Simulation summary

[LDA (VWN)] Mn5Cr3Co4Ge4 (P-43m) (remark: doubtful: it includes the strain energy of another functional's geometry): formation energy referenced to the F-43m phases of Cr2CoGe and Mn2CoGe = -26.03 meV atom⁻¹